DFT results

With r2SCAN, we obtain for B3 Co7 (space group P6₃mc, No. 186) an electric field gradient V_zz at B of -0.52 ×10²¹ V/m², a quadrupole asymmetry parameter for boron of 0.23, a B quadrupolar coupling constant C_Q (absolute value) of 0.508 MHz and a position of the highest-frequency peak in the boron NQR spectrum of 0.256 MHz.
With r2SCAN+U, we obtain for Ba2 Cr1 Lu1 O6 (space group Fm3̄m, No. 225) an electric field gradient V_zz at O of 3.72 ×10²¹ V/m², a quadrupole asymmetry parameter for oxygen of 0.64, an O quadrupolar coupling constant C_Q (absolute value) of 2.30 MHz and a position of the highest-frequency peak in the oxygen NQR spectrum of 0.647 MHz.
Calculations on YZnAl (space group Pnma) with r2SCAN yield an electric field gradient V_zz at Al of 1.72 ×10²¹ V/m², a quadrupole asymmetry parameter for aluminum of 0.07, an Al quadrupolar coupling constant C_Q (absolute value) of 6.10 MHz and a position of the highest-frequency peak in the aluminum NQR spectrum of 1.83 MHz.
Calculations on Sr2Ga2Ge (space group C2/m) with r2SCAN yield an electric field gradient V_zz at Ge of -6.42 ×10²¹ V/m², a quadrupole asymmetry parameter for germanium of 0.01, a Ge quadrupolar coupling constant C_Q (absolute value) of 30.4 MHz and a position of the highest-frequency peak in the germanium NQR spectrum of 5.07 MHz.
With r2SCAN, we obtain for Mg3 Pt1 Rh2 (space group P4/mmm, No. 123) an electric field gradient V_zz at Rh of 0.63 ×10²¹ V/m² and a quadrupole asymmetry parameter for rhodium of 0.00.
Calculations on RbH₂PO₄·H₂O (space group P2₁/c, No. 14) with r2SCAN yield an electric field gradient V_zz at Rb of 3.41 ×10²¹ V/m², a quadrupole asymmetry parameter for rubidium of 0.96, a Rb quadrupolar coupling constant C_Q (absolute value) of 11.0 MHz, a position of the highest-frequency peak in the rubidium NQR spectrum of 6.30 MHz, an electric field gradient V_zz at P of -4.05 ×10²¹ V/m² and a quadrupole asymmetry parameter for phosphorus of 0.68.
Calculations on BaPtPuO6 (space group P-31c) with r2SCAN yield an electric field gradient V_zz at Ba of -16.3 ×10²¹ V/m², a quadrupole asymmetry parameter for barium of 0.12, a Ba quadrupolar coupling constant C_Q (absolute value) of 93.1 MHz, a position of the highest-frequency peak in the barium NQR spectrum of 46.7 MHz, an electric field gradient V_zz at O of 10.8 ×10²¹ V/m² and a quadrupole asymmetry parameter for oxygen of 0.58.
Calculations on Hf1 In1 Nb4 (space group Cmmm, No. 65) with r2SCAN yield an electric field gradient V_zz at Hf of -30.5 ×10²¹ V/m², a quadrupole asymmetry parameter for hafnium of 0.20, a Hf quadrupolar coupling constant C_Q (absolute value) of 2482 MHz, a position of the highest-frequency peak in the hafnium NQR spectrum of 530 MHz, an electric field gradient V_zz at In of -3.71 ×10²¹ V/m² and a quadrupole asymmetry parameter for indium of 0.87.